Calculated properties

| compound | space group | system | method | E_surf [J m-2] |
|---|---|---|---|---|
| Ga₂Si₂O₇ | P2₁/c | (010)-oriented surface, 4.7-Å-thick slab | r²SCAN+D3(BJ) | 1.19 |